DFT results

CH3C(C)CH* dissociation into CH3CCH* and C* on the Al/Ru-terminated RuAl(110) surface by optB88-vdW//rev-vdW-DF2 (remark: not checked against measurements) → reaction energy E_rxn, non-interacting separate adsorbates -0.58 eV
amorphous multicomponent oxide with In, Ga and Zn cations in a mole ratio of 1:2:1, Zn atom (bonded to 4 O at 1.90 to 2.17 Å), quenched sample no. 7, free of defects by HSE06 on r2SCAN geometries (remark: such values missed their lab check; a learned potential made the glass) → ⁶⁷Zn NQCC (C_Q) 28.5 MHz
Al diffusion along the symmetrical [1-10] tilt boundary (Σ = 3, (111) boundary plane) in face-centred cubic Rh by DFT-r2SCAN (remark: this method missed its lab check) → segregation energy referenced to the solute's lowest-energy site in bulk Rh (negative values favor segregation) -0.08 eV
amorphous multicomponent oxide with In, Ga and Zn cations in a mole ratio of 1:4:1, O atom (bonded to 3 Ga; 3.27 Å from the defect) at interstitial H (charge -1; as a hydroxyl; nearest metals Ga at 2.4 Å, Ga at 2.4 Å, Ga at 2.5 Å, In at 2.6 Å and Ga at 2.8 Å) by DFT-r2SCAN (remark: not checked against measurements; a learned potential made the glass; metals trap two of the electrons, and in HSE06 such forms are almost never as stable as charge +1; includes a lasting rearrangement of the glass; without the cell's charged background, about 0.2 eV higher per unit of positive charge; with the core hole its sign may differ) → initial-state ΔBE(O 1s) vs. the O mean in the defect-free film 0.10 eV, initial-state O 1s core-level shift (CLS) from the same atom's binding energy in the pristine structure 0.33 eV
gas-phase conversion of MoBr4 to Mo(OOH)Br3 via protonolysis by H2O2 with release of HBr by ωB97X-D3(BJ) → entropy of activation along the spin-triplet route from free reactants at 298 K (1 bar standard state) -162.6 J/(mol K), zero-point correction to the triplet barrier height measured from the separated reactants -7.7 kJ/mol
the reaction Al(N(CH3)2)(EtCp)* → Al(N(CH3)2)* + (EtCp)* on Al-terminated Ni2Al3(10-11) by optB88-vdW//rev-vdW-DF2 (remark: the same calculation in rev-vdW-DF2 missed its lab check) → energy barrier for the surface reaction from the adsorbed initial state 0.47 eV
rhombohedral LaAlO3 [R-3c], Ca on La's site next to N on O's site, in its lowest form at each charge by DFT-r2SCAN (remark: rough, as the host's stress is far from linear; depends on the cell's size; its two charges lie on unlike sites or axes; one charge would lose its carrier to a band; not checked against measurements) → d(E_T − E_V)/dp, +4/+3 level -22 meV/GPa, shift per unit pressure of the (+4/+3) trap depth measured from the conduction band edge, E_C − E_T 16 meV/GPa
reaction Cu(dmap)* → Cu(CH3N(CH3)CH2C(CH3)O)* + H* on Al/Cu-terminated η2-CuAl(001) (axes b < c < a), dmap: 1-dimethylamino-2-propoxide by rev-vdW-DF2 (remark: this method puts whole depositions too far uphill) → reaction energy E_rxn, non-interacting separate adsorbates 0.41 eV
CoSi2 [Fm-3m], randomly distributed substitutional Al on Si sites, defect-to-lattice-site ratio 12.1:100, corresponding to 18% of the silicon positions by DFT-PBEsol → Fermi-level DOS per atom 0.49 states/(eV atom)
NiF2(110) facet, reaction Ni(OCH3)* + F* + Si(CH3)3(OCH3)(g) → Ni(OCH3)2* + SiF(CH3)3(g) at a top Ni atom (originally bonded to 5 F), A = 1.20 nm² per surface cell by ωB97M-V//r2SCAN+rVV10 (remark: not checked against measurements) → ΔE_rxn for the ligand-uptake step -0.28 eV
amorphous SiO2 surface bearing 4.1 OH per square nanometre, etch step (*O)SiF3 + HF(g) + NH3(g) → *OH + NH3(g) + SiF4(g) (HF breaking the last Si-O back bond, with NH3 as the proton's relay; once the site has reacted with 1 HF), four-coordinate silicon site, initial bond distances 1.56, 1.57 and 1.57 Å to fluorine and 1.59 Å to oxygen, 1.45 nm² cell by RPBE//r2SCAN+rVV10 (remark: not checked against measurements; one patch of a glass that a learned potential made; one site of one small amorphous model; the product is barely a minimum; the surface is metastable, as it has a lower form) → reaction energy with products still adsorbed, relative to the separated reactants -0.48 eV
the reaction 7/2 [Al(N(CH3)2)3]2(g) + ZrF4(g) → ZrAl3(s) + 4 AlF(g) + 21 CH3NCH2(g) + 21/2 H2(g) by rev-vdW-DF2 (remark: this method missed its lab check, putting depositions too far uphill) → ΔE_el for the reaction 41.69 eV, reaction Gibbs energy at 200 °C with all gaseous species at partial pressures of 1 bar 14.43 eV, reaction Gibbs energy at 300 °C with all gaseous species at partial pressures of 1 bar 9.61 eV, reaction Gibbs energy at 400 °C with all gaseous species at partial pressures of 1 bar 4.78 eV
prereaction complex for the ligand exchange Ta(CH3)3Cl2(g) + SiH3N(CH3)2(g) → Ta(N(CH3)2)(CH3)2Cl2(g) + SiH3CH3(g), singlet spin state by ωB97X-D3(BJ) → d(Si–C) for the bond formed by the reaction 3.67 Å, Si-C Mayer bond order (bond formed by the reaction) 0.00
bare Si(001)-2×1, band of the scissor of GeH2 bonded to Ge (mixed with the scissor of GeH2 bonded to two Ge; one mode per cell) at the reacting site after the step Ge2H6(g) → Ge2H5* + H* (at neighbouring atoms of two dimers in one row (bare Si and bare Ge)), A_cell = 2.4 nm² by DFT-PBEsol (remark: the product may have lower forms) → harmonic wavenumber 793 1/cm
freestanding 1L h-BN, recoil ejection of N from the surface, N knocked outward at 0° to the surface normal, no atom higher, 3 N-B bonds to the substrate, 4.06 nm² supercell at 0 K by r2SCAN+rVV10 on r2SCAN geometries (remark: not checked against measurements) → single-point removal energy of neutral N with no geometry optimization 13.24 eV
Te-substituted BAs (F-43m, As-site dopant fraction 3.12%, dopant concentration 1.1×10²¹ cm⁻³), neutral dopants in a periodic supercell, undoped r2SCAN lattice parameters, without SOC by HSE06 on r2SCAN geometries (remark: not checked against measurements) → change in energy on doping of the lowest level arising from the conduction band edge splitting -0.127 eV, spectral weight (split conduction band edge, lowest level) 84 %, energy shift on doping of the second-lowest component of the split conduction band minimum -0.035 eV, spectral weight of the second-lowest level of the split conduction band edge 15 %